{"formula": "La5SiTe4", "sg": "#87", "case": "(001) surface plane, slab thickness = 12.7 Å", "xc": "GGA-PBEsol", "surface energy [J/m2]": 0.51}
{"formula": "Mg3Y3CuGe2", "sg": "#189", "case": "(10-10) surface plane, slab thickness = 6.2 Å", "xc": "PET-MAD-S 1.6 (machine-learned potential)", "surface energy [J/m2]": 1.35}
{"formula": "ZrRuFeSn", "sg": "#216", "case": "(110) surface plane, slab thickness = 11.1 Å", "xc": "r2SCAN+rVV10", "remark": "doubtful: it includes the strain energy of another functional's geometry", "surface energy [J/m2]": 2.06}
{"formula": "Na2LiRhH6", "sg": "Fm-3m", "case": "(110) surface, 10.2 Å film", "xc": "MACE-MPA-0 (machine-learned potential)", "surface energy [J/m2]": 0.52}
{"formula": "HfRhSi", "sg": "Pnma", "case": "(001) surface, 11.1 Å film", "xc": "SevenNet-l3i5 (machine-learned potential)", "surface energy [J/m2]": 1.98}
{"formula": "V2W", "sg": "#194", "case": "(10-10) surface plane, slab thickness = 12.7 Å", "xc": "HSE12", "remark": "doubtful: it includes the strain energy of another functional's geometry", "surface energy [J/m2]": 3.50}
{"formula": "SrMgSe2", "sg": "R-3m", "case": "(10-10) surface, 9.5 Å film", "xc": "GGA-PBEsol", "remark": "doubtful: the cells may differ in a second way, such as a distortion that only some of them made, so their differences needn't come from the stated change", "surface energy [J/m2]": 0.77}
{"formula": "ScNiP", "sg": "#62", "case": "(010) surface plane, slab thickness = 7.4 Å", "xc": "r²SCAN", "surface energy [J/m2]": 2.05}
{"formula": "KBiS2", "sg": "#164", "case": "(10-10) surface plane, slab thickness = 10.5 Å", "xc": "r²SCAN", "surface energy [J/m2]": 0.34}
{"formula": "CdGa4Bi4S", "sg": "#160", "case": "(010) surface plane, slab thickness = 8.9 Å", "xc": "r2SCAN+D4", "surface energy [J/m2]": 0.44}
{"formula": "InGaPSb", "sg": "#156", "case": "(11-20) surface plane, slab thickness = 6.3 Å", "xc": "GGA-PBEsol", "surface energy [J/m2]": 0.35}
{"formula": "TlO4Br", "sg": "#62", "case": "(001) surface plane, slab thickness = 3.8 Å", "xc": "r²SCAN", "surface energy [J/m2]": 0.15}